{"compound": "monoclinic Mg2CdZnO4", "space_group": "Cm, monoclinic", "method": "MACE-MPA-0 (machine-learned potential)", "minimum optical phonon frequency ω_min at the Γ point (imaginary modes negative) [cm^-1]": 73.86}
{"compound": "rhombohedral B2NP", "space_group": "R3m, rhombohedral", "method": "PBEsol", "minimum optical phonon frequency ω_min at the Γ point (imaginary modes negative) [cm^-1]": 289.5}
{"compound": "Th2SiGe", "space_group": "Pmc21", "method": "PBEsol", "minimum optical phonon frequency ω_min at the Γ point (imaginary modes negative) [cm^-1]": 69.66}
{"compound": "monoclinic Au4O3S3", "space_group": "C2, monoclinic", "method": "MACE-MPA-0 (machine-learned potential)", "minimum optical phonon frequency ω_min at the Γ point (imaginary modes negative) [cm^-1]": 58.47}
{"compound": "Co2NiCu2", "space_group": "Immm", "method": "EAM (force field)", "minimum optical phonon frequency ω_min at the Γ point (imaginary modes negative) [cm^-1]": 100.6}
{"compound": "NbWO4", "space_group": "Cmmm", "method": "PBEsol", "minimum optical phonon frequency ω_min at the Γ point (imaginary modes negative) [cm^-1]": 126.8}
{"compound": "rhombohedral Ga4C3", "space_group": "R-3m, rhombohedral", "method": "PBEsol", "minimum optical phonon frequency ω_min at the Γ point (imaginary modes negative) [cm^-1]": 96.00}
{"compound": "tetragonal NbRu2Al", "space_group": "P4/mmm, tetragonal", "method": "MACE-MPA-0 (machine-learned potential)", "minimum optical phonon frequency ω_min at the Γ point (imaginary modes negative) [cm^-1]": 151.8}
{"compound": "In2Al3P2As3", "space_group": "R3m", "method": "SevenNet-l3i5 (machine-learned potential)", "minimum optical phonon frequency ω_min at the Γ point (imaginary modes negative) [cm^-1]": 40.24}
{"compound": "trigonal Sr2CaF6", "space_group": "P-3m1, trigonal", "method": "LDA", "minimum optical phonon frequency ω_min at the Γ point (imaginary modes negative) [cm^-1]": 85.00, "average high-frequency dielectric constant": 2.345}
{"compound": "rhombohedral CsRbH2", "space_group": "R-3m, rhombohedral", "method": "PBEsol", "minimum optical phonon frequency ω_min at the Γ point (imaginary modes negative) [cm^-1]": 45.70}
{"compound": "trigonal NbMoCN", "space_group": "P3m1, trigonal", "method": "PBE", "minimum optical phonon frequency ω_min at the Γ point (imaginary modes negative) [cm^-1]": 193.7}
{"compound": "WRuO4", "space_group": "Cmmm", "method": "PET-OMAD-S (machine-learned potential)", "minimum optical phonon frequency ω_min at the Γ point (imaginary modes negative) [cm^-1]": 59.47}
{"compound": "monoclinic Pt2SSe2Te", "space_group": "Cm, monoclinic", "method": "PET-MAD-S 1.6 (machine-learned potential)", "minimum optical phonon frequency ω_min at the Γ point (imaginary modes negative) [cm^-1]": 82.17}
{"compound": "ScTaB2", "space_group": "Pmn21", "method": "PET-OMAD-S (machine-learned potential)", "minimum optical phonon frequency ω_min at the Γ point (imaginary modes negative) [cm^-1]": 145.0}
{"compound": "trigonal GaAl2As2Sb", "space_group": "P3m1, trigonal", "method": "PBEsol", "minimum optical phonon frequency ω_min at the Γ point (imaginary modes negative) [cm^-1]": 46.36}
{"compound": "orthorhombic titanium orthosilicate", "space_group": "Pmn21, orthorhombic", "method": "SevenNet-l3i5 (machine-learned potential)", "minimum optical phonon frequency ω_min at the Γ point (imaginary modes negative) [cm^-1]": 129.2}
{"compound": "tetragonal TiNi2AuZn2", "space_group": "P4mm, tetragonal", "method": "PET-OMat-S (machine-learned potential)", "minimum optical phonon frequency ω_min at the Γ point (imaginary modes negative) [cm^-1]": 66.59}
{"compound": "PdNiGaAl", "space_group": "P4mm", "method": "PET-OMat-S (machine-learned potential)", "minimum optical phonon frequency ω_min at the Γ point (imaginary modes negative) [cm^-1]": 96.05}
{"compound": "FeCoSi4", "space_group": "R-3m", "method": "SevenNet-l3i5 (machine-learned potential)", "minimum optical phonon frequency ω_min at the Γ point (imaginary modes negative) [cm^-1]": 88.84}
{"compound": "monoclinic SnSiO4", "space_group": "Pc, monoclinic", "method": "PBEsol", "minimum optical phonon frequency ω_min at the Γ point (imaginary modes negative) [cm^-1]": 71.96, "average high-frequency dielectric constant": 2.689, "orientationally averaged refractive index in the long-wavelength limit": 1.640}
{"compound": "rhombohedral Ga4AlSb5", "space_group": "R3m, rhombohedral", "method": "PET-OMAD-S+D3(BJ) (machine-learned potential)", "minimum optical phonon frequency ω_min at the Γ point (imaginary modes negative) [cm^-1]": 30.42}
{"compound": "rhombohedral Ga3Al2PAs4", "space_group": "R3m, rhombohedral", "method": "PBE", "minimum optical phonon frequency ω_min at the Γ point (imaginary modes negative) [cm^-1]": 45.52}
{"compound": "monoclinic Ge3Si3P4As2", "space_group": "Cm, monoclinic", "method": "SevenNet-0+D3(BJ) (machine-learned potential)", "minimum optical phonon frequency ω_min at the Γ point (imaginary modes negative) [cm^-1]": 54.69}
{"compound": "trigonal CdZnNF", "space_group": "P3m1, trigonal", "method": "PBEsol", "minimum optical phonon frequency ω_min at the Γ point (imaginary modes negative) [cm^-1]": 52.09}
{"compound": "In2PSb", "space_group": "P3m1", "method": "PET-OMAD-S (machine-learned potential)", "minimum optical phonon frequency ω_min at the Γ point (imaginary modes negative) [cm^-1]": 39.74}
{"compound": "orthorhombic In2TeSe", "space_group": "Pmn21, orthorhombic", "method": "MACE-MPA-0+D3(BJ) (machine-learned potential)", "minimum optical phonon frequency ω_min at the Γ point (imaginary modes negative) [cm^-1]": 15.75}
{"compound": "monoclinic Ag2Cu3Al5", "space_group": "C2/m, monoclinic", "method": "PET-OMat-S (machine-learned potential)", "minimum optical phonon frequency ω_min at the Γ point (imaginary modes negative) [cm^-1]": 58.65}
{"compound": "trigonal silver gallium oxide", "space_group": "P3m1, trigonal", "method": "PBEsol", "minimum optical phonon frequency ω_min at the Γ point (imaginary modes negative) [cm^-1]": 20.46}
{"compound": "orthorhombic WMo2Si6", "space_group": "C222, orthorhombic", "method": "PBEsol", "minimum optical phonon frequency ω_min at the Γ point (imaginary modes negative) [cm^-1]": 169.8}
{"compound": "orthorhombic NaGeNO", "space_group": "Pca21, orthorhombic", "method": "PBEsol", "minimum optical phonon frequency ω_min at the Γ point (imaginary modes negative) [cm^-1]": 110.7}
{"compound": "GeBiSbTe4", "space_group": "R3m", "method": "LDA", "minimum optical phonon frequency ω_min at the Γ point (imaginary modes negative) [cm^-1]": 44.17}